DFT results

- amorphous InGaZnO4 of low density (5.24 g/cm³), O atom (bonded to 2 In and 1 Zn; 3.14 Å from the defect) at interstitial H (charge -1; as H on metal; nearest metals Zn at 1.6 Å, Zn at 1.7 Å, Ga at 2.7 Å, Zn at 3.1 Å and In at 3.1 Å): HSE06 on r2SCAN geometries (remark: such values missed their lab check; a learned potential made the glass; usually not the lowest form at this charge) ¹⁷O quadrupole coupling C_Q (eQV_zz/h) 4.70 MHz